Simulation summary

r2SCAN predicts that an In atom (neighbours O at 2.05, 2.12, 2.14 and 2.22 Å; nearest metal Zn at 3.01 Å; 1.94 Å from the defect) with the most spin in its sphere at an O vacancy (charge +1; the missing O was bonded to 3 In; nearest metals In at 1.9 Å, In at 2.0 Å, In at 2.2 Å, Zn at 3.1 Å and In at 3.2 Å) in amorphous-phase InGaZnO4 (remark: a learned potential made the glass; it may ionize in a larger cell; this form is never the stable one in HSE06) has a s-orbital spin population in the atom's PAW sphere of 0.091 electrons, an on-site p spin magnetisation within the PAW radius of 0.059 electrons and a d spin density integrated over the atom's PAW sphere of 0.009 electrons.